First-principles data

LAK predicts that Al on Ti's site in a stack of amorphous HfO$_{2}$ between TiN(111) electrodes with 5.2 more O per nm² (topmost electrode plane facing the oxide at interface 1, 3 N + 3 O ligands, N$_{s}$ = 8.6×10¹³ cm⁻²) (remark: one site in one model; not checked against measurements) has a ΔH$_{f}$ at the electrode Fermi level vs. fcc Al and hcp Ti of 1.26 eV.
hybrid DFT (HSE06) predicts that V_O in an W(110)/a-SiO$_{2}$/W(110) stack with 1.8 extra O atoms per nm² (8.0 angstrom from the electrode's outer atomic plane at interface no. 2, inside non-crystalline SiO$_{2}$, bonding partners 2 Si, 8.8×10¹³ per square centimetre) (remark: one site in one model; includes a wider rearrangement of the stack; not checked against measurements) has a defect formation energy for electrons exchanged with the electrode Fermi level, with respect to O$_{2}$ molecules of 5.70 eV, an energy change on transferring O from this site to an interstitial site within the gate metal (negative if favorable) of 6.56 eV and an O transfer energy from this site to the nearer interface (negative = favourable) of 1.90 eV.